Calculated properties

compound & system & theory & remark & result \\
\hline
amorphous In-Ga-Zn-O (In:Ga:Zn = 3:1:2) & In atom (bonded to 5 O at 2.08 to 2.25 Å), defect-free, melt-quenched sample 1 & LAK on r²SCAN geometries & such values missed their lab check, which had only other elements; a learned potential made the glass & ¹¹⁵In nuclear quadrupole coupling constant (C_Q) -133 MHz \\
InGaZnO₄ in the amorphous phase & In atom (bonded to 5 O; 2.97 Å from the defect) at interstitial H (charge -1; as a hydroxyl; nearest metals Zn at 2.6 Å, Ga at 2.7 Å, In at 2.7 Å, Zn at 2.8 Å and Ga at 2.8 Å) & DFT (r2SCAN) & such values missed their lab check, which had only other elements; a learned potential made the glass; metals trap two of the electrons, and in HSE06 such forms are almost never as stable as charge +1 & ¹¹⁵In nuclear quadrupole coupling constant (C_Q) -139 MHz; quadrupole asymmetry parameter η 0.24 \\
amorphous In2O3 & In atom (bonded to 6 O; 3.69 Å from the defect) at interstitial H (charge -1; as H on metal; nearest metals In at 1.8 Å, In at 1.9 Å, In at 3.2 Å, In at 3.3 Å and In at 3.4 Å) & LAK on r²SCAN geometries & such values missed their lab check, which had only other elements; a learned potential made the glass; usually not the lowest form at this charge; includes a lasting rearrangement of the glass; the sign means little, as η is near 1 & ¹¹⁵In nuclear quadrupole coupling constant (C_Q) -214 MHz \\
amorphous In-Ga-Zn oxide (In:Ga:Zn = 4:1:1) & In atom (bonded to 6 O at 2.15 to 2.30 Å), defect-free, quenched sample 1 & LAK on r²SCAN geometries & such values missed their lab check, which had only other elements; a learned potential made the glass & ¹¹⁵In nuclear quadrupole coupling constant (C_Q) 158 MHz \\
In-Zn-O in the amorphous phase (In:Zn at. ratio 2:1) & In atom (bonded to 6 O; 3.61 Å from the defect) at interstitial H (charge -1; as H on metal; nearest metals Zn at 1.6 Å, Zn at 1.7 Å, In at 3.0 Å, Zn at 3.3 Å and In at 3.4 Å) & HSE06 on r²SCAN geometries & such values missed their lab check, which had only other elements; a learned potential made the glass; usually not the lowest form at this charge & ¹¹⁵In nuclear quadrupole coupling constant (C_Q) -239 MHz \\
In-Ga-O in the amorphous phase (In:Ga at. ratio 3:1) & In atom (bonded to 6 O at 2.08 to 2.53 Å), defect-free, melt-quenched sample 1 & DFT (r2SCAN) & such values missed their lab check, which had only other elements; a learned potential made the glass & ¹¹⁵In nuclear quadrupole coupling constant (C_Q) 271 MHz; quadrupole asymmetry parameter η 0.41 \\
amorphous In-Ga-Zn oxide (In:Ga:Zn = 4:2:3) & In atom (bonded to 5 O; 3.44 Å from the defect) at an O vacancy (charge 0; the missing O was bonded to 1 In, 1 Ga and 1 Zn; nearest metals In at 1.4 Å, Zn at 1.9 Å, Zn at 2.7 Å, Ga at 3.1 Å and In at 3.4 Å) & LAK on r²SCAN geometries & such values missed their lab check, which had only other elements; a learned potential made the glass & ¹¹⁵In nuclear quadrupole coupling constant (C_Q) 211 MHz \\
In-Ga-O in the amorphous phase (In:Ga at. ratio 2:1) & In atom (bonded to 6 O; 2.61 Å from the defect) at interstitial H (charge -1; as a hydroxyl; nearest metals In at 2.4 Å, In at 2.5 Å, In at 2.6 Å, Ga at 2.8 Å and In at 3.1 Å) & DFT (r2SCAN) & such values missed their lab check, which had only other elements; a learned potential made the glass; the structure isn't a minimum in HSE06; it may ionize in a larger cell; metals trap two of the electrons, and in HSE06 such forms are almost never as stable as charge +1 & ¹¹⁵In nuclear quadrupole coupling constant (C_Q) 235 MHz; quadrupole asymmetry parameter η 0.58 \\
In-Ga-O in the amorphous phase (In:Ga at. ratio 1:1) & In atom (bonded to 6 O at 2.05 to 2.54 Å), defect-free, melt-quenched sample 1 & HSE06 on r²SCAN geometries & such values missed their lab check, which had only other elements; a learned potential made the glass & ¹¹⁵In nuclear quadrupole coupling constant (C_Q) 307 MHz \\
In-Zn-O in the amorphous phase (In:Zn at. ratio 1:1) & In atom (bonded to 5 O; 3.23 Å from the defect) at an O vacancy holding two H (charge +2; as one H on metal and a hydroxyl; the missing O was bonded to 2 In and 1 Zn; nearest metals Zn at 1.9 Å, In at 2.0 Å, In at 2.3 Å, In at 3.2 Å and In at 3.4 Å) & DFT (r2SCAN) & such values missed their lab check, which had only other elements; a learned potential made the glass; the sign means little, as η is near 1 & ¹¹⁵In nuclear quadrupole coupling constant (C_Q) 256 MHz; quadrupole asymmetry parameter η 0.92 \\
In-Zn-O in the amorphous phase (In:Zn at. ratio 5:1) & In atom (bonded to 5 O; to 4 O without the defect; 3.90 Å from the defect) at an O vacancy holding one H (charge +1; as H on metal; the missing O was bonded to 4 In; nearest metals In at 2.0 Å, In at 2.2 Å, In at 2.8 Å, In at 3.0 Å and In at 3.6 Å) & DFT (r2SCAN) & such values missed their lab check, which had only other elements; a learned potential made the glass & ¹¹⁵In nuclear quadrupole coupling constant (C_Q) 119 MHz; quadrupole asymmetry parameter η 0.56 \\
amorphous In-Ga-Zn oxide (In:Ga:Zn = 10:1:1) & In atom (bonded to 6 O at 2.09 to 2.25 Å), defect-free, quenched sample 2 & r²SCAN with semicore states & such values missed their lab check, which had only other elements; a learned potential made the glass & ¹¹⁵In nuclear quadrupole coupling constant (C_Q) 142 MHz \\
In-Zn-O in the amorphous phase (In:Zn at. ratio 1:2) & In atom (bonded to 6 O; 3.40 Å from the defect) at an O vacancy holding two H (charge 0; as two H on metals; the missing O was bonded to 4 In; nearest metals In at 2.3 Å, In at 2.6 Å, In at 2.6 Å, In at 2.8 Å and Zn at 3.0 Å) & LAK on r²SCAN geometries & such values missed their lab check, which had only other elements; a learned potential made the glass & ¹¹⁵In nuclear quadrupole coupling constant (C_Q) 286 MHz \\
amorphous In-Ga-Zn oxide (In:Ga:Zn = 5:1:3) & In atom (bonded to 6 O; 3.63 Å from the defect) at an O vacancy (charge 0; the missing O was bonded to 1 Ga and 2 Zn; nearest metals Ga at 1.6 Å, Zn at 1.7 Å, Zn at 1.7 Å, Zn at 3.0 Å and Zn at 3.2 Å) & HSE06 on r²SCAN geometries & such values missed their lab check, which had only other elements; a learned potential made the glass & ¹¹⁵In nuclear quadrupole coupling constant (C_Q) 259 MHz \\
amorphous In-Ga-Zn-O (In:Ga:Zn = 5:1:6) & In atom (bonded to 5 O; 2.55 Å from the defect) at interstitial H (charge -1; as a hydroxyl; nearest metals Zn at 2.4 Å, Zn at 2.5 Å, In at 2.6 Å, In at 2.6 Å and In at 3.1 Å) & DFT (r2SCAN) & such values missed their lab check, which had only other elements; a learned potential made the glass; it may ionize in a larger cell; metals trap two of the electrons, and in HSE06 such forms are almost never as stable as charge +1; includes a lasting rearrangement of the glass & ¹¹⁵In nuclear quadrupole coupling constant (C_Q) -91 MHz; quadrupole asymmetry parameter η 0.57 \\
amorphous In-Ga-Zn-O (In:Ga:Zn = 2:1:2) & In atom (bonded to 6 O; 2.73 Å from the defect) at interstitial H (charge +1; as a hydroxyl; nearest metals In at 2.6 Å, Zn at 2.7 Å, In at 2.7 Å, In at 2.7 Å and In at 2.8 Å) & LAK on r²SCAN geometries & such values missed their lab check, which had only other elements; a learned potential made the glass & ¹¹⁵In nuclear quadrupole coupling constant (C_Q) -137 MHz \\
amorphous In-Ga-Zn oxide (In:Ga:Zn = 2:2:1) & In atom (bonded to 6 O at 2.10 to 2.35 Å), defect-free, quenched sample 8 & r²SCAN with semicore states & such values missed their lab check, which had only other elements; a learned potential made the glass & ¹¹⁵In nuclear quadrupole coupling constant (C_Q) -146 MHz \\
amorphous In-Ga-Zn-O (In:Ga:Zn = 1:2:1) & In atom (bonded to 6 O; 3.68 Å from the defect) at interstitial H (charge -1; as H on metal; nearest metals Zn at 1.7 Å, Ga at 1.9 Å, Ga at 2.5 Å, Ga at 2.8 Å and Zn at 3.1 Å) & HSE06 on r²SCAN geometries & such values missed their lab check, which had only other elements; a learned potential made the glass; usually not the lowest form at this charge; includes a lasting rearrangement of the glass & ¹¹⁵In nuclear quadrupole coupling constant (C_Q) 185 MHz \\
amorphous In-Ga-Zn-O (In:Ga:Zn = 2:1:1) & In atom (bonded to 6 O at 2.06 to 2.61 Å), defect-free, melt-quenched sample 3 & HSE06 on r²SCAN geometries & such values missed their lab check, which had only other elements; a learned potential made the glass & ¹¹⁵In nuclear quadrupole coupling constant (C_Q) 319 MHz \\
amorphous In-Ga-Zn-O (In:Ga:Zn = 2:1:3) & In atom (bonded to 6 O; to 5 O without the defect; 3.84 Å from the defect) at interstitial H (charge -1; as H on metal; nearest metals Zn at 1.6 Å, Zn at 1.7 Å, In at 2.9 Å, In at 3.1 Å and Zn at 3.3 Å) & DFT (r2SCAN) & such values missed their lab check, which had only other elements; a learned potential made the glass; usually not the lowest form at this charge & ¹¹⁵In nuclear quadrupole coupling constant (C_Q) 165 MHz; quadrupole asymmetry parameter η 0.77 \\
amorphous In-Ga-Zn-O (In:Ga:Zn = 1:3:6) & In atom (bonded to 6 O; 3.78 Å from the defect) at an O vacancy (charge 0; the missing O was bonded to 1 Ga and 3 Zn; nearest metals Zn at 1.5 Å, Zn at 1.6 Å, Zn at 1.9 Å, Ga at 2.6 Å and Zn at 3.1 Å) & DFT (r2SCAN) & such values missed their lab check, which had only other elements; a learned potential made the glass; includes a lasting rearrangement of the glass & ¹¹⁵In nuclear quadrupole coupling constant (C_Q) -127 MHz; quadrupole asymmetry parameter η 0.18 \\
amorphous In-Ga-Zn-O (In:Ga:Zn = 1:1:2) & In atom (bonded to 6 O; 2.71 Å from the defect) at interstitial H (charge +1; as a hydroxyl; nearest metals Zn at 2.2 Å, Zn at 2.4 Å, Zn at 2.5 Å, Ga at 2.5 Å and In at 2.7 Å) & HSE06 on r²SCAN geometries & such values missed their lab check, which had only other elements; a learned potential made the glass & ¹¹⁵In nuclear quadrupole coupling constant (C_Q) 216 MHz \\
amorphous In-Ga-Zn-O (In:Ga:Zn = 1:1:4) & In atom (bonded to 6 O; 3.44 Å from the defect) at interstitial H (charge +1; as a hydroxyl; nearest metals Zn at 2.4 Å, Zn at 2.4 Å, Zn at 2.5 Å, Zn at 2.7 Å and Zn at 2.8 Å) & DFT (r2SCAN) & such values missed their lab check, which had only other elements; a learned potential made the glass & ¹¹⁵In nuclear quadrupole coupling constant (C_Q) 153 MHz; quadrupole asymmetry parameter η 0.33 \\
amorphous In-Ga-Zn-O (In:Ga:Zn = 2:3:1) & In atom (bonded to 5 O and 1 H; to 6 O without the defect; 1.93 Å from the defect) at an O vacancy holding one H (charge -1; as H on metal; the missing O was bonded to 1 In and 2 Ga; nearest metals Ga at 2.0 Å, In at 2.1 Å, Ga at 2.2 Å, Ga at 2.6 Å and Ga at 3.4 Å) & DFT (r2SCAN) & such values missed their lab check, which had only other elements; a learned potential made the glass; it may ionize in a larger cell; metals trap two of the electrons, and in HSE06 such forms are almost never as stable as charge +1 & ¹¹⁵In nuclear quadrupole coupling constant (C_Q) 173 MHz; quadrupole asymmetry parameter η 0.77 \\